First-principles data

crystal & space group & method & result \\
\hline
Cd1 Cs1 F6 Ga1 & Imma & r2SCAN shifted to the HSE06 gap & energy at which direct absorption first reaches 1 per micrometre 7.38 eV; computed absorption onset energy minus bandgap 1.18 eV; energy at which direct absorption first reaches 10 per micrometre 7.92 eV; direct absorption coefficient at 589 nm 0.00 per μm; ideal solar cell efficiency for a 0.5 μm thick absorber with direct absorption only 0.0 % \\
Ag1 Ca3 Mg5 & P-62m & r2SCAN & reflectivity for light of wavelength 450 nm 72 %; reflectivity for light of wavelength 550 nm 77 %; reflectivity for light of wavelength 633 nm 73 %; reflectivity for light of wavelength 650 nm 74 % \\